Computed values

[r2SCAN meta-GGA] triclinic TiGe4O10 [P-1, triclinic]: net magnetic moment = 0.00 μB per atom
[r2SCAN meta-GGA] CaV2O6 [C2/m]: shear modulus = 43 GPa, Young's modulus = 105 GPa
[r²SCAN+rVV10] monoclinic YSb3Se6 [P2_1/m, monoclinic]: calculated least direct gap = 0.73 eV
[r²SCAN+rVV10] corundum-type Mg4Ta2O9: net magnetic moment = 0.00 μB per atom